## α-cristobalite SiO2(101) with 4.9 single silanols per nm², reaction O-Hf(NEt2)3* + H2O → O-Hf(NEt2)2(OH)* + HNEt2 (co-reactant's ligand exchange; following O-H* + Hf(NEt2)4 → O-Hf(NEt2)3* + HNEt2; the grafted Hf is bonded to one O and one OH of the surface), 1.63 nm² cell
r2SCAN+rVV10 results
remark: this method missed its lab check on barriers; a barrierless path may exist; a lower path may exist
activation barrier (from the adsorbed state): 0.59 eV
transition-state energy (relative to the separated reactants): -0.25 eV
reverse barrier (from the adsorbed products): 0.64 eV
overall barrier (largest rise from any state to a later one, desorption included): 0.73 eV

## clean Si(001)-2×1, strained by +1.5% in its plane, reaction SiH4(g) → SiH3* + H* (dissociative adsorption) at the two atoms of one dimer (bare Si and bare Si), 2.44 nm² cell
RPBE//r2SCAN+rVV10 results
remark: r2SCAN+rVV10 missed its lab check on barriers
activation barrier (from the adsorbed state): 0.23 eV
transition-state energy (relative to the separated reactants): 0.23 eV
reverse barrier: 1.93 eV